{"compound": "bare amorphous InGaZnO4", "system": "Cl atom (bonded to Si) of intact adsorbed SiH2Cl2, coverage 0.86 per nm²", "method": "PBEsol ΔSCF on r2SCAN+rVV10 geometries", "remark": "not checked against measurements; one small patch, and a learned potential made the glass; at best metastable, as a reacted form is lower", "Cl 2p3/2 binding energy minus that of Cl bonded to Si in gaseous SiH2Cl2 [eV]": 0.12}
{"compound": "hydroxylated monoclinic HfO2(-111), with 2.3 terminal OH and 2.3 bridging OH per nm²", "system": "Cl atom (in C3H7Cl2Si; bonded to Si, and to Hf of the surface) of reacted Si(nPr)Cl3 (split into C3H7Cl2Si (on Hf and O) and Cl (on Hf)), coverage 0.76 per nm²", "method": "r2SCAN ΔSCF on r2SCAN+rVV10 geometries", "remark": "not checked against measurements; other products may be lower", "core-level Cl 2p3/2 binding-energy shift (relative to Cl bonded to Si in gaseous Si(nPr)Cl3) [eV]": -1.11, "initial-state part of the Cl 2p3/2 shift (relative to Cl bonded to Si in gaseous Si(nPr)Cl3) [eV]": 0.19, "final-state (screening) part of the Cl 2p3/2 shift (relative to Cl bonded to Si in gaseous Si(nPr)Cl3) [eV]": -1.30}
{"compound": "bare Si(100), with buckled dimers (p(2×2))", "system": "Cl atom (bonded to Si of the surface) of reacted Si2Cl6 (split into Cl5Si2 (on Si) and Cl (on Si)), coverage 0.85 per nm²", "method": "r2SCAN ΔSCF on r2SCAN+rVV10 geometries", "remark": "not checked against measurements; other products may be lower", "Cl 2p3/2 binding energy minus that of Cl bonded to Si in gaseous Si2Cl6 [eV]": -2.43, "initial-state term of ΔEB(Cl 2p3/2) relative to Cl attached to Si in Si2Cl6 gas [eV]": -0.51, "screening term in ΔEB(Cl 2p3/2) relative to Si-bound Cl in Si2Cl6(g) [eV]": -1.92}
{"compound": "pristine NiAl (110) facet", "system": "Cl atom (bonded to Mo, and to Al of the surface; Cl-Mo 2.46 Å, Cl-surface Al 2.31 Å; one of 2 alike) of intact adsorbed MoOCl4, coverage 1.08 per nm²", "method": "PBEsol ΔSCF on r2SCAN+rVV10 geometries", "remark": "not checked against measurements; may be in another magnetic state; at best metastable, as a reacted form is lower", "Cl 2p3/2 core-level shift (CLS) from Cl bound to Mo in gas-phase MoOCl4 after conversion to the vacuum scale by adding the adsorbate-free surface's work function [eV]": -2.24}